Computed values

HSE06 gives SrPb$_2$Te$_2$Se (Immm) (remark: doubtful: it includes the strain energy of another functional's geometry) an energy relative to the composition-weighted average of SrPb$_2$Te$_3$ and SrPb$_2$Se$_3$ in their Immm forms of 16.03 meV/atom.